Q: What does anisotropic Eliashberg theory in PBEsol give for PtTl₂ (I4/mcm)?
A: The critical temperature within the anisotropic Migdal–Eliashberg formalism is 1.2 K.
Measurements on it find a superconducting temperature of 1.58 K (C16).

Q: What does anisotropic Eliashberg theory in PBEsol give for MoGaGe (Fdd2)?
A: The critical temperature within the anisotropic Migdal–Eliashberg formalism is 0.2 K.

Task: estimate the anisotropic Eliashberg theory in PBEsol result for NiAs-type AlAs (P63/mmc).
Answer: critical temperature within the anisotropic Migdal–Eliashberg formalism 0.5 K

Task: estimate the anisotropic Eliashberg theory in PBEsol result for PdBi₂ (I4/mmm).
Answer: critical temperature within the anisotropic Migdal–Eliashberg formalism 3.0 K
In the lab, it shows a superconducting temperature of 5.1 K (β, single crystal, electrical resistivity).

Task: estimate the anisotropic Eliashberg theory in PBEsol result for Ca2Pt (Fm-3m).
Answer: critical temperature within the anisotropic Migdal–Eliashberg formalism 0.0 K

Task: estimate the anisotropic Eliashberg theory in PBEsol result for RhCuZn₂ (I4/mmm).
Answer: critical temperature within the anisotropic Migdal–Eliashberg formalism 0.0 K

Task: estimate the anisotropic Eliashberg theory in PBEsol result for Ti₆IrPb (Pm3̄).
Answer: critical temperature within the anisotropic Migdal–Eliashberg formalism 4.7 K

Q: What does anisotropic Eliashberg theory in PBEsol give for BaZr₂P₃ (P3̄m1)?
A: The critical temperature within the anisotropic Migdal–Eliashberg formalism is 0.2 K.

Q: What does anisotropic Eliashberg theory in PBEsol give for LiRhBeAl (F4̄3m)?
A: The critical temperature within the anisotropic Migdal–Eliashberg formalism is 1.4 K.

Task: estimate the anisotropic Eliashberg theory in PBEsol result for KHg₂ (Imma).
Answer: critical temperature within the anisotropic Migdal–Eliashberg formalism 2.2 K
When it is measured, the superconducting temperature is 1.2 K.

Q: What does anisotropic Eliashberg theory in PBEsol give for LaCuSi3 (I4mm)?
A: The critical temperature within the anisotropic Migdal–Eliashberg formalism is 2.6 K.

Q: What does anisotropic Eliashberg theory in PBEsol give for Zr2NbH2 (I4/mmm)?
A: The critical temperature within the anisotropic Migdal–Eliashberg formalism is 6.7 K.

Q: What does anisotropic Eliashberg theory in PBEsol give for LuRh₃B₂ (P6/mmm)?
A: The critical temperature within the anisotropic Migdal–Eliashberg formalism is 5.2 K.

Q: What does anisotropic Eliashberg theory in PBEsol give for Li₄CuAs₂ (R3m)?
A: The critical temperature within the anisotropic Migdal–Eliashberg formalism is 0.0 K.

Q: What does anisotropic Eliashberg theory in PBEsol give for PtCdSb (F4̄3m)?
A: The critical temperature within the anisotropic Migdal–Eliashberg formalism is 0.2 K.

Task: estimate the anisotropic Eliashberg theory in PBEsol result for ThPt₂Be₂ (I4/mmm).
Answer: critical temperature within the anisotropic Migdal–Eliashberg formalism 0.4 K

Task: estimate the anisotropic Eliashberg theory in PBEsol result for TiZn₇ (Fm3̄m).
Answer: critical temperature within the anisotropic Migdal–Eliashberg formalism 0.8 K

Q: What does anisotropic Eliashberg theory in PBEsol give for Zr₂ReAg (P4/mmm)?
A: The critical temperature within the anisotropic Migdal–Eliashberg formalism is 3.6 K.

Q: What does anisotropic Eliashberg theory in PBEsol give for LiZnSi (F4̄3m)?
A: The critical temperature within the anisotropic Migdal–Eliashberg formalism is 1.0 K.

Task: estimate the anisotropic Eliashberg theory in PBEsol result for ZrTcGa (Imma).
Answer: critical temperature within the anisotropic Migdal–Eliashberg formalism 1.0 K

Task: estimate the anisotropic Eliashberg theory in PBEsol result for Ti₂CN (P4/mmm).
Answer: critical temperature within the anisotropic Migdal–Eliashberg formalism 2.4 K

Q: What does anisotropic Eliashberg theory in PBEsol give for Cu3ZrSe4 (P-43m)?
A: The critical temperature within the anisotropic Migdal–Eliashberg formalism is 0.1 K.

Q: What does anisotropic Eliashberg theory in PBEsol give for RaPd₂P₂ (P4/mmm)?
A: The critical temperature within the anisotropic Migdal–Eliashberg formalism is 0.0 K.

Task: estimate the anisotropic Eliashberg theory in PBEsol result for Rh₃H₈ (Pm3̄m).
Answer: critical temperature within the anisotropic Migdal–Eliashberg formalism 10.8 K

Task: estimate the anisotropic Eliashberg theory in PBEsol result for TiRe (Pm3̄m).
Answer: critical temperature within the anisotropic Migdal–Eliashberg formalism 0.0 K

Q: What does anisotropic Eliashberg theory in PBEsol give for scandium monotelluride (P4/nmm)?
A: The critical temperature within the anisotropic Migdal–Eliashberg formalism is 0.4 K.

Q: What does anisotropic Eliashberg theory in PBEsol give for NiAs-type CuSn?
A: The critical temperature within the anisotropic Migdal–Eliashberg formalism is 0.0 K.
In experiments on CuSn (amorphous, metallic glass), the superconducting temperature is 3.01 K.

Task: estimate the anisotropic Eliashberg theory in PBEsol result for AlB2-type BaGa₂.
Answer: critical temperature within the anisotropic Migdal–Eliashberg formalism 2.5 K

Q: What does anisotropic Eliashberg theory in PBEsol give for Nb₄W (Fmmm)?
A: The critical temperature within the anisotropic Migdal–Eliashberg formalism is 7.7 K.

Task: estimate the anisotropic Eliashberg theory in PBEsol result for La₂Yb (Immm).
Answer: critical temperature within the anisotropic Migdal–Eliashberg formalism 5.0 K

Task: estimate the anisotropic Eliashberg theory in PBEsol result for Ti₂MoIr (Fm3̄m).
Answer: critical temperature within the anisotropic Migdal–Eliashberg formalism 2.2 K

Task: estimate the anisotropic Eliashberg theory in PBEsol result for Heusler Ru₂TiAl (Fm3̄m).
Answer: critical temperature within the anisotropic Migdal–Eliashberg formalism 1.8 K